Computed values

Task: estimate the DD-r2SCANH result for COSe in R3m (on the lattice of COS).
Answer: calculated band gap 6.90 eV

Task: estimate the r2SCAN+D3(BJ) result for AgBC4PN3 in No. 160 (-2.4% uniaxial strain along [11-20]).
Answer: calculated band gap 4.04 eV

Q: What does DSH give for alpha-NbO2 in I41/a?
A: The calculated band gap is 1.55 eV.
Experiment gives it a band gap of 0.88 eV.

Task: estimate the HSE12 result for Co2Pt4AuCu in No. 99.
Answer: calculated band gap 0.00 eV

Task: estimate the rev-vdW-DF2 result for SrBi2S4 in No. 166 (R-3m order with 40% unlike pairs).
Answer: calculated band gap 0.96 eV

Q: What does TM give for SrNiCoSn2 in No. 129 (-1% biaxial strain in the (001) plane)?
A: The calculated band gap is 0.00 eV.

Q: What does r2SCAN+rVV10 give for CuSnF6 in No. 163?
A: The calculated band gap is 0.00 eV.

Q: What does HSE06 give for orthorhombic tridymite (silicon dioxide) in No. 20 (+1.6% biaxial strain in the (010) plane)?
A: The calculated band gap is 7.31 eV.
Experimentally, unstrained SiO2 (quartz, P3121) has a band gap of 9.0 eV (approximate).

Q: What does HSE06 give for MgHgS2 in P3m1?
A: The calculated band gap is 1.73 eV.

Q: What does SCAN give for LiSeAsS in No. 8 (-1% biaxial strain in the (100) plane)?
A: The calculated band gap is 0.68 eV.

Q: What does HSE12s give for Pb2Cd2SnSe5 in No. 2 (at 1 GPa)?
A: The calculated band gap is 0.83 eV.

Q: What does PBEsol give for wurtzite SiGe in P63mc?
A: The calculated band gap is 0.35 eV.
As measured, Si0.5Ge0.5 (alloy, amorphous) has an optical gap of 1.45 eV (film, hydrogenated a-Si,Ge:H, about 50 at.% Ge, glow discharge, Tauc plot).

Q: What does PBEsol give for URh5Al2 in No. 139?
A: The calculated band gap is 0.00 eV.

Q: What does WC give for AgBaCoH6 in No. 216?
A: The calculated band gap is 1.97 eV.

Q: What does HSE06 give for Hf5RhRu4 in No. 123?
A: The calculated band gap is 0.00 eV.

Task: estimate the DD-RSH-CAM result for Ba2AuSe2Br in No. 166.
Answer: calculated band gap 3.83 eV

Task: estimate the r2SCANh result for In6AsP5 in No. 157 (+1.5% shear strain between [11-20] and [1-100]).
Answer: calculated band gap 1.41 eV

Task: estimate the HSEsol result for Mn5FePt2Ni8 in No. 2 (-2% biaxial strain in the (001) plane).
Answer: calculated band gap 0.00 eV

Task: estimate the GW (G₀W₀@PBEsol) result for LiAgAl2Sn2Se8 in No. 44.
Answer: calculated band gap 0.59 eV

Q: What does r2SCAN+rVV10+SOC give for Y2Cr2C3 in No. 12 (+2% biaxial strain in the (001) plane)?
A: The calculated band gap is 0.00 eV.

Task: estimate the SCAN result for Cu2RhAl3 in No. 123.
Answer: calculated band gap 0.00 eV

Task: estimate the r2SCAN+rVV10 result for C18H22Al2O4Se2 in No. 2.
Answer: calculated band gap 3.94 eV

Task: estimate the vdW-DF2 result for C in C2/m (+1% uniaxial strain along [100]).
Answer: calculated band gap 3.84 eV
Measurements on unstrained C (phase not stated) find a band gap of 5.2 eV.

Q: What does TPSS give for Sr3MoO6 in No. 12?
A: The calculated band gap is 2.39 eV.